With r2SCAN, we obtain for Ti5MoAl2 (I4/mmm) a quadrupole coupling size (Al) of 5.99 MHz and a highest NQR line (Al) of 1.80 MHz.
With r2SCAN, we obtain for SrMnGe (P4/nmm) a quadrupole coupling size (Mn) of 10.0 MHz, a highest NQR line (Mn) of 3.00 MHz, a field gradient Vzz (Ge) of 2.79 ×10²¹ V/m², a field gradient's asymmetry (Ge) of 0.00, a quadrupole coupling size (Ge) of 13.2 MHz and a highest NQR line (Ge) of 2.20 MHz.
With r2SCAN, we obtain for Ca2Zn2Al3 (C2/m) a quadrupole coupling size (Zn) of 8.53 MHz and a highest NQR line (Zn) of 2.51 MHz.
Calculations on SbAsP2 (Cm) with r²SCAN+rVV10 yield a quadrupole coupling size (As) of 112 MHz and a highest NQR line (As) of 56.9 MHz.
With r2SCAN, we obtain for MgAg6Ga (P4/mmm) a quadrupole coupling size (Ga) of 2.59 MHz and a highest NQR line (Ga) of 1.29 MHz.
Calculations on TlZnSbCl6 (P312) with r²SCAN+rVV10 yield a quadrupole coupling size (Cl) of 19.1 MHz and a highest NQR line (Cl) of 10.0 MHz.
With r2SCAN, we obtain for Au2Ga2Al (P6_3/mmc) a quadrupole coupling size (Al) of 5.28 MHz and a highest NQR line (Al) of 1.59 MHz.
Calculations on wolframite-type MnReO4 (P2/c) with r²SCAN+U yield a quadrupole coupling size (Re) of 363 MHz and a highest NQR line (Re) of 100 MHz.
With r²SCAN+rVV10, we obtain for Sr2Ca2SbAsO (I4mm) a quadrupole coupling size (Sb) of 8.62 MHz, a highest NQR line (Sb) of 2.59 MHz, a field gradient Vzz (As) of -1.10 ×10²¹ V/m², a field gradient's asymmetry (As) of 0.00, a quadrupole coupling size (As) of 8.30 MHz and a highest NQR line (As) of 4.15 MHz.
With r2SCAN, we obtain for BaPtZn (P63/mmc) a quadrupole coupling size (Zn) of 27.8 MHz and a highest NQR line (Zn) of 8.34 MHz.
With r2SCAN, we obtain for Pb4LaSb3O13 (R3m) a quadrupole coupling size (Sb) of 152 MHz and a highest NQR line (Sb) of 45.5 MHz.
Calculations on LaCrRuP2 (I-4m2) with r2SCAN yield a quadrupole coupling size (Cr) of 8.56 MHz, a highest NQR line (Cr) of 4.28 MHz, a field gradient Vzz (Ru) of 3.94 ×10²¹ V/m², a field gradient's asymmetry (Ru) of 0.00, a quadrupole coupling size (Ru) of 43.8 MHz and a highest NQR line (Ru) of 13.2 MHz.